Calculations on BaGa4Se7 (BGSe) (Pc) with r2SCAN yield a cohesive energy of 3.63 eV per atom.
With AFQMC, we obtain for cubic barium zirconate (r²SCAN-relaxed geometry) a cohesive energy of 6.89 eV per atom.
Experimentally, HgCl2 (Pnma) has a cohesive energy of 529 kJ/mol (298 K). With r2SCAN+rVV10, we obtain for HgCl2 (mercuric chloride) (Pnma) a cohesive energy of 1.97 eV per atom.
Calculations on PtTe (R-3m) with r2SCAN+rVV10 yield a cohesive energy of 4.68 eV per atom.
When BaS (Fm-3m) is measured, the cohesive energy is 4.7 eV per atom (from formation heats). With r2SCAN, we obtain for rock-salt barium sulfide a cohesive energy of 4.92 eV per atom.
Calculations on ZnB12O14(OH)10 (P2_1/c) with r2SCAN yield a cohesive energy of 5.62 eV per atom.
With r2SCAN, we obtain for Mg7Si4O14(OH)2 (C2) a cohesive energy of 5.62 eV per atom.
With r2SCAN, we obtain for K2AgIn3Se6 (C2/c) a cohesive energy of 3.18 eV per atom.
When GeSe (Pnma) is measured, the cohesive energy is 642 kJ/mol (heats of formation). With RPA, we obtain for orthorhombic germanium selenide (at the r2SCAN+rVV10 geometry) a cohesive energy of 3.30 eV per atom.
With r2SCAN, we obtain for D019 lanthanum trialuminide a cohesive energy of 4.16 eV per atom.
With RPA, we obtain for pyrophanite (manganese titanate) (geometry: r2SCAN+U) a cohesive energy of 5.66 eV per atom.
Measurements on SnSe2 (P-3m1) find a cohesive energy of 3.03 eV per atom (heats of formation). With AFQMC, we obtain for CdI2-type tin diselenide (at the r2SCAN+rVV10 geometry) a cohesive energy of 3.31 eV per atom.
Calculations on B27 titanium monosilicide with r2SCAN yield a cohesive energy of 5.46 eV per atom.
Experimentally, B4C (R-3m) has a cohesive energy of 3020 kJ/mol. With r2SCAN+rVV10, we obtain for rhombohedral boron carbide a cohesive energy of 6.63 eV per atom.
Calculations on marcasite ruthenium diphosphide with r2SCAN+rVV10 yield a cohesive energy of 5.30 eV per atom.
With r2SCAN+rVV10, we obtain for NaSb (P2_1/c) a cohesive energy of 2.40 eV per atom.
Calculations on beta-cadmium tellurite with r2SCAN+rVV10 yield a cohesive energy of 3.77 eV per atom.
With r2SCAN, we obtain for monazite europium phosphate a cohesive energy of 5.79 eV per atom.
With RPA, we obtain for L10 iron platinum (P4/mmm) (r²SCAN-relaxed geometry) a cohesive energy of 5.26 eV per atom.
With r2SCAN+rVV10, we obtain for CsBi4Te6 (C2/m) a cohesive energy of 2.80 eV per atom.
When InSb (F-43m) is measured, the cohesive energy is 542 kJ/mol, or 2.81 eV per atom (heats of formation). Calculations on InSb (indium antimonide) with r2SCAN yield a cohesive energy of 2.72 eV per atom.
Calculations on FeB-type manganese monoboride with r2SCAN yield a cohesive energy of 5.18 eV per atom.
With r2SCAN+rVV10, we obtain for Sb5O7I (P21/c) a cohesive energy of 4.07 eV per atom.
Calculations on full-Heusler Fe2VSn with r2SCAN yield a cohesive energy of 4.27 eV per atom.
Measurements on PbCO3 (Pnma) find a cohesive energy of 2358.3 kJ/mol (298.15 K, atomisation enthalpy at 298 K). Calculations on cerussite (lead carbonate) (Pnma) with r2SCAN+rVV10 yield a cohesive energy of 5.40 eV per atom.
Calculations on C14 NbFe2 with r2SCAN yield a cohesive energy of 5.27 eV per atom.
Experimentally, CaF2 (Fm-3m) has a cohesive energy of 1548 kJ/mol, or 5.348 eV per atom. Calculations on cubic calcium fluoride with r2SCAN yield a cohesive energy of 5.51 eV per atom.
With r2SCAN, we obtain for Ti4Ni2O (Fd-3m) a cohesive energy of 5.54 eV per atom.
With r2SCAN+rVV10, we obtain for YCu2 (Imma) a cohesive energy of 4.44 eV per atom.
When LaSb (Fm-3m) is measured, the cohesive energy is 913 kJ/mol (heats of formation). Calculations on rock-salt lanthanum antimonide with r2SCAN+rVV10 yield a cohesive energy of 5.03 eV per atom.
Calculations on beta-Bi2Mo2O9 with r2SCAN+rVV10 yield a cohesive energy of 5.18 eV per atom.
Calculations on KCN (potassium cyanide) (Pmmn) with r2SCAN yield a cohesive energy of 4.79 eV per atom.